Computed values

compound	case	method	remark	Ead (negative values indicate attraction to the surface) [eV]
CoCp2 adsorbed on amorphous SiO2 with 4.1 OH per nm²	non-dissociative adsorption, θ = 0.69 nm⁻²	r2SCAN+rVV10	this method missed its lab check; one small patch, and a learned potential made the glass; the surface is metastable, as it has a lower form	-0.88